interstitial-type O defect near the boundary of non-crystalline HfO2 on non-crystalline In2O3, in amorphous HfO2, 0.3 Å away from interface 2, relaxed coordination 1 × Hf + 2 × O in charge state +2 and 3 × Hf in charge state -2 by hybrid DFT (HSE06) (remark: one site in one model; a metastable level; includes a wider rearrangement of the stack; not converged with the cell's size; its depth differs with its charge; this method missed its lab check) → trap energy ET − EV for the -1/-2 transition, with respect to the a-In2O3 valence band 1.45 eV, depth of the (-1/-2) defect level below the conduction band edge of amorphous In2O3 0.59 eV, trap energy ET − EV for the -1/-2 transition, with respect to the a-HfO2 valence band 1.45 eV, depth of the (-1/-2) defect level below the conduction band edge of amorphous HfO2 4.10 eV